DFT results

We ran optB86b-vdW on substitutional Pt on the Pd site (Pt_Pd) (next to 10 Pd and 2 Te) in Pd7Te [Fm-3m] (doped with 14.3% platinum) and found that its DOS near E_F (about ±0.4 eV) is 1.214 states/eV per atom.